Crystal  System  Method  Remark  Result
interstitial O at the coincidence interface of Al-terminated θ-CuAl2(001) with O-terminated α-quartz SiO2(0001)  energetically preferred site, 1.08 nm² of interface per solute atom, 3:5 surface cells matched at 15°, mismatch strain of 3.5% and -0.4% taken up by SiO₂  r²SCAN  an idealized interface, with no sites tried inside the SiO2; the partner has distorted  closest O-Al separation at the solute atom 1.78 angstrom; Bader charge of solute O -1.80 e; Voronoi atomic volume of segregated O 13.8 Å³
interstitial O at the coincidence interface of Al3Sc(111) with Ta-terminated WC-type TaN(0001)  most stable site, one solute atom per 0.87 nm², matched at 1:4 surface cells, rotated by 0°, TaN strained by -1.6% and -1.6%  r²SCAN  an idealized interface, with no sites tried inside the TaN  closest O-Al separation at the solute atom 1.79 angstrom; closest O-Sc separation at the solute atom 2.02 angstrom; closest O-Ta separation at the solute atom 2.22 angstrom; Voronoi atomic volume of segregated O 10.8 Å³